Simulation summary

rev-vdW-DF2 predicts that SiHCl adsorbed on the Ru(0001) surface (remark: this method missed its lab check; some starts fell apart, so it may be short-lived) has a formation energy (against SiH4(g), HCl(g) and H2(g)) of -2.91 eV.
RPBE//rev-vdW-DF2 gives CH₃C(CH₂)(CH₃)NH₂ adsorbed on the Mo(110) surface (remark: the same calculation in rev-vdW-DF2 missed its lab check) a formation energy (against CH4(g), NH3(g) and H2(g)) of 3.30 eV.
hybrid DFT (HSE06) gives interstitial Cl in amorphous InGaZnO4 of low density (5.24 g/cm³) (at a site where it rests at charge -1 as a chloride ion, with Cl bonded to Zn at 2.31 Å, Zn at 2.53 Å, Fermi level at the conduction band minimum, against ½Cl2) (remark: a learned potential made the glass; not checked against measurements; one site in one model) a formation energy (charge -1) of -1.82 eV.